Formula & Symmetry & Method & Theoretical Eg^dir [eV] & Theoretical fundamental gap including spin–orbit effects [eV] \\
\hline
BaIn₂Te₄ & Cccm, orthorhombic & HSE06 & 1.87 & 1.46 \\